GeNbS2 (P63/mmc) by DFT (r2SCAN) → distance between the nearest niobium and sulfur atoms 2.46 Å, distance between the nearest germanium and sulfur atoms 2.62 Å
La3RuSi2 (Pnma) by DFT (r2SCAN) → mean atomic volume 26.0 Å^3/atom
Cu2ZrF8 (I222) by r2SCAN shifted to the HSE06 gap → threshold energy for direct absorption of 1 per micrometer 5.49 eV, theoretical E_onset − E_g 0.05 eV, threshold energy for direct absorption of 10 per micrometer 5.95 eV, direct-transition absorption coefficient α(589 nm) 0.00 per μm, limiting efficiency of a 0.5-micrometre-thick solar cell based on the direct absorption spectrum 0.0 %
TiNiPt6 (P4/mmm) by DFT (r2SCAN) → mean Bader atomic volume of titanium 8.6 Å^3, mean Bader atomic volume of nickel 10.2 Å^3, mean Bader atomic volume of platinum 16.5 Å^3
Au2Mg (Cmcm) by DFT (r2SCAN) → mean atoms-in-molecules (AIM) charge on Mg 1.63 e, mean atoms-in-molecules (AIM) charge on Au -0.82 e
Ag3PS3 (C2/c) by DFT (r2SCAN) → formation energy from the elements -0.20 eV atom⁻¹
Fe2MoV (P4/mmm) by DFT (r2SCAN) → spectral extent of optical hyperbolicity 0.00 eV, avg. Im ε_inter for λ from 800 to 2500 nm 43
Ga3NiSr4 (Pmm2) by DFT (r2SCAN) → optical reflectivity R at 450 nm 45 %, optical reflectivity R at 550 nm 46 %, optical reflectivity R at 633 nm 52 %, optical reflectivity R at 650 nm 53 %